DFT results

Heusler Ru2MnGa (Fm-3m)
functional: BEEF-vdW
lattice constant a: 6.014 Å
lab value: a = 5.992 Å (L21, 298 K)